Simulation summary

At the r²SCAN level, B1 ScN shows a Poisson's ratio νH in the Hill approximation of 0.187, a polycrystalline longitudinal sound velocity of 10.12 km s⁻¹, a transverse sound velocity vt of the polycrystalline aggregate of 6.281 km s⁻¹ and a ΘD (elastic) of 914.2 K. In experiments on it, the Debye temperature is 721 K.